First-principles data

LAK run on CoNi2PdGe2Si2 (space group Pm) (remark: doubtful: it includes the strain energy of another functional's geometry) finished: energy of mixing from CoNi3Ge2Si2 and CoPd3Ge2Si2 in the Pm structure = 18.41 meV/atom